LAK ΔSCF on r²SCAN geometries gives the O atom (of those within 4 Å) whose 1s level changes most at interstitial H (charge -1) in amorphous InGaZnO4 (remark: not checked against measurements; a learned potential made the glass; some sites aren't minima in HSE06; some sites include a lasting rearrangement of the glass; most sites probably have a lower form) a 1σ width of the O 1s core-level shift (CLS) distribution for 63 sites of 0.46 eV.